{"compound": "Cu2FeNa3O6", "space_group": "C2/m, No. 12", "system": "gap: HSE06, wavelength: 257, period: 104, width: 31, height: 155", "method": "r2SCAN+U with the gap of HSE06, with independent particles", "refractive index n of the film at 257 nm": 1.31, "film extinction coefficient at 257 nm": 1.12}